DFT results

WC run on LaYO3 (R-3, No. 148), 50% unlike-species pairs, R-3 ordering (remark: doubtful: it includes the strain energy of another functional's geometry) finished: energy relative to the R-3 order with 61% unlike pairs = 27.35 meV/atom